Calculated properties

Compound	Symmetry	Case	Method	Remark	Result
Zn3TeO6	R3	-	DFT (LDA)	-	directionally averaged hole effective mass (harmonic mean) 1.851 m_0
WMoS₄	-	free-standing 2D crystal, ε_biax = -0.75% in plane	DFT-PBE	-	directionally averaged hole effective mass (harmonic mean) 0.516 m_0; E(ε) − E(0) 1.773 meV/atom; average in-plane stress (tensile positive) -1.307 N/m
LaYAl2O6	Imm2	-	DFT-PBEsol	doubtful	directionally averaged hole effective mass (harmonic mean) 1.034 m_0
BiInSeTe₂	-	free-standing 2D crystal	PBE+D3(BJ)	-	directionally averaged hole effective mass (harmonic mean) 0.245 m_0